Simulation summary

[r²SCANh] Cs3Bi2CuS5 (P2/c): calculated lowest direct bandgap = 1.69 eV, theoretical density = 4.91 g/cm^3, signed distance to the hull of all other phases (positive above) = 40 meV atom⁻¹
[r²SCAN+U] RuInNiLaO6 (P21/c): calculated lowest direct bandgap = 0.60 eV
[HSE06] CaMn2As2 (P-3m1): calculated lowest direct bandgap = 2.14 eV
[HSE06] PbHgCs2 (Cmcm): calculated lowest direct bandgap = 0.71 eV, calculated E_gap with SO coupling = 0.77 eV